Computed values

Pt-Al compound Pt8Al [I4/mmm, No. 139], (100)-oriented surface, 16.5 Å film / r2SCAN+SOC / DOS near E_F (about ±0.2 eV): 0.983 states/eV per atom